DFT results

| formula | symmetry | method | ΔH$_{f}$ [eV atom⁻¹] |
|---|---|---|---|
| Ca1 In1 Te2 | P4/mmm, tetragonal | r²SCAN+rVV10 | -1.12 |
| Ag1 Al3 B4 O12 | R32, rhombohedral | r²SCAN | -2.51 |
| Ba3AsCl3 | Pm-3m | r²SCAN+rVV10 | -2.40 |
| K1 S4 Sc1 Si1 | P2$_{1}$, monoclinic | r²SCAN | -1.51 |
| Tl3Pb2UTe6 | C2/m | r²SCAN+rVV10 | -0.57 |
| As2 Nb6 Ni1 | P$\bar{6}$2m, hexagonal | r²SCAN | -0.42 |
| La8PdGe5 | I-4 | r²SCAN | -0.90 |
| Be1 Nb1 Si1 | Pnma, orthorhombic | r²SCAN | -0.49 |
| Ba3 Mg3 Zn8 | Immm, orthorhombic | r²SCAN | -0.15 |
| Y3Mg4Ag4 | Immm | r²SCAN | -0.22 |
| B1 Rh4 Sr1 | P6/mmm, hexagonal | r²SCAN | -0.33 |
| CaFeO3 | R-3c | r²SCAN+U | -2.22 |